At the r2SCAN meta-GGA level, LaRhNi [Imma] shows a volume of 17.4 Å³ per atom.
At the mBEEF level, MgAgAl4 [C2/m] shows a volume of 16.8 Å³ per atom.
At the MS1 level, VNb2C2 [Immm] shows a volume of 12.1 Å³ per atom.
At the r2SCAN meta-GGA level, V5Pt [C2/m] shows a volume of 13.4 Å³ per atom.